DFT results

r2SCAN meta-GGA gives PtHgF6 in No. 148 a shear modulus (VRH average) of 11.27 GPa, an aggregate Young's modulus Y (VRH) of 30.78 GPa, an elastic constant C11 of 51.10 GPa, an elastic constant C12 of 26.11 GPa and an elastic constant C13 of 34.29 GPa.
MACE-MPA-0 (machine-learned potential) predicts that TiNiO3 in R3c (remark: not the ground state) has a shear modulus (VRH average) of 64.85 GPa, an aggregate Young's modulus Y (VRH) of 172.8 GPa, an elastic constant C11 of 290.2 GPa, an elastic constant C12 of 128.7 GPa, an elastic constant C13 of 116.3 GPa and an elastic constant C33 of 251.7 GPa.